{"formula": "CaFe2Ti2(PO4)6", "sg": "R3", "xc": "r2SCAN+U", "occupation n_2p per O atom": 5.0, "normalized first moment of the occupied O 2p projected density of states about the VBM [eV]": -2.84}